Calculated properties

r2SCAN on HSE06 geometries run on corundum (Al2O3), Cd at the Al position, charge 0, spin 1/2, about C1 symmetry, nucleus: O with 3 Al at 1.87 to 2.01 Å and 1 Cd at 2.18 Å, with the most spin finished: quadrupole coupling eQVzz/h of ¹⁷O = -3.81 MHz, net spin on the atom (in its Voronoi cell) = 0.254 electrons